crystal, space group, case, method, remark, result
BiHg3TeS3Br, P63mc, -, r2SCAN+rVV10, -, average volume per atom 28.1 Å³/atom
MnIn2GaO6, P-6m2, -, r2SCAN+U, -, formation energy -2.01 eV per atom
SbB2CO6, P1, -, r2SCAN+rVV10, -, net magnetization 0.00 μB/atom
BaPt2O5, P-3m1, -, r²SCAN, -, average volume per atom 14.2 Å³/atom
Rh3CuAl4(001) surface, P4/mmm, alt. termination, r²SCAN, -, surface energy σ 1.96 J m⁻²
ZrB3, P6/mmm, -, r²SCAN, -, average volume per atom 10.0 Å³/atom
ZnAl2SiN4, I-4, -, r²SCAN, -, density 4.10 g/cc; energy relative to competing phases 37 meV per atom; crystal binding energy relative to isolated atoms 5.32 eV per atom
KMgSb, P4/nmm, -, r2SCAN+rVV10, -, K_0 27 GPa
Ti4Cr2AlC5, P63/mmc, -, r²SCAN, -, K_0 201 GPa
Mn(BF4)2, Pnma, -, r2SCAN+U, the magnetic order is undecided, "site magnetic moment (max.) 4.33 Bohr magnetons; J_s 0.00 T; lowest energy among non-FM spin configurations, referenced to FM 0.0 meV per magnetic atom"
Bi4Fe3O12, I-43d, -, r2SCAN+U, -, density 7.27 g/cc; energy relative to competing phases 161 meV per atom
Li5VP3(010) surface, Imm2, -, r²SCAN, -, VBM depth below vacuum 3.39 eV
Zn2CrS4, P1, -, r2SCAN+rVV10, -, density 3.95 g/cc; energy relative to competing phases 68 meV per atom; crystal binding energy relative to isolated atoms 3.66 eV per atom; total DOS at the Fermi energy 0.04 per eV per atom
CuCr4VOS7, R3m, (10-14) surface, r²SCAN, -, surface energy σ 1.12 J m⁻²
WFe(20-23) surface, P63/mmc, -, r²SCAN, -, surface energy σ 3.03 J m⁻²
CuSiO3, Pmma, -, r2SCAN+U, with a gain too small to trust, spin-spiral twist rate q 240 ° per nm; pitch length of the magnetic spiral 15 Å; canting angle from collinear alignment of the spin spiral's closest spins that rotate relative to each other 68 degrees
AuGeAs, Cc, no spin, r2SCAN+rVV10, -, formation energy -0.11 eV per atom
Fe6CoIrPt, P-3m1, (01-16) surface, r²SCAN, -, workfunction 4.91 eV
Zr9C, P63/mmc, -, r²SCAN, -, density 6.38 g/cc; energy relative to competing phases 26 meV per atom; total DOS at the Fermi energy 0.65 per eV per atom
La2NbO4, Cm, -, r²SCAN, -, formation energy -3.20 eV per atom
Sc3Se5, P-1, -, r2SCAN+rVV10, -, average volume per atom 24.0 Å³/atom
Hf3Ti4Fe16In(211) surface, P-43m, -, r²SCAN, -, surface energy σ 2.53 J m⁻²
Fe5Ga3, I4/mmm, -, r²SCAN, -, elastic shear modulus 64 GPa; Young's modulus 167 GPa
Ti2OSe2, P4/mmm, -, r2SCAN+rVV10, -, average volume per atom 21.8 Å³/atom
Ca3Ga3As4, P21/m, -, r²SCAN, -, density 4.39 g/cc; energy relative to competing phases 19 meV per atom; crystal binding energy relative to isolated atoms 3.56 eV per atom
MnCu2, Pbcm, -, r²SCAN, -, "site magnetic moment (max.) 3.68 Bohr magnetons; J_s 0.00 T; absolute spin polarisation at the Fermi level 0.00 %; lowest energy among non-FM spin configurations, referenced to FM -269 meV per magnetic atom"
LiMgGaAlPbBi, Pm, -, r²SCAN, -, average volume per atom 24.2 Å³/atom
CrV7Si3BO16, R3m, -, r²SCAN, -, formation energy -2.54 eV per atom
PdHf2O5, P4/mbm, -, r²SCAN, -, density 8.54 g/cc; energy relative to competing phases 315 meV per atom; crystal binding energy relative to isolated atoms 6.56 eV per atom
TiTl2, R-3m, "double counting: fixed, bands: r2scan, kelvin: 600", r2SCAN+DMFT at 600 K with a fixed double counting, -, share of the density of states projected onto magnetic ions at the poorer gap edge in dynamical mean-field theory (0 if there is no gap or a wide band sets it) 0.00 %
CrHfO5, P-1, -, r2SCAN+rVV10, -, net magnetization 0.00 μB/atom
Ba6RuNb9O30, Cmm2, -, r²SCAN, -, density 5.83 g/cc; energy relative to competing phases 29 meV per atom; crystal binding energy relative to isolated atoms 6.52 eV per atom